Q: What does DFT-r2SCAN give for BaSrCuNbO6 (F-43m)?
A: The formation energy from the elements is -2.54 eV/atom.

Task: estimate the DFT-PBE result for cubic nickel diarsenide.
Answer: crystal density 7.12 g/cm³, energy relative to the most stable decomposition products 14 meV/atom, cohesive energy E_c 3.81 eV/atom and density of states at the Fermi energy 0.28 per eV per atom
As measured, it has a density of 7.24 g/cm³ (pyrite, 298 K).

Task: estimate the DFT-r2SCAN result for Na2PrMn2As3 (I4/mmm) (remark: 4f moments left out).
Answer: net magnetic moment μ 0.00 μ_B/atom

Task: estimate the DFT-r2SCAN result for BaMoAl4Ge2 (P4/mmm).
Answer: crystal density 4.90 g/cm³, cohesive energy E_c 3.92 eV/atom and density of states at the Fermi energy 0.19 per eV per atom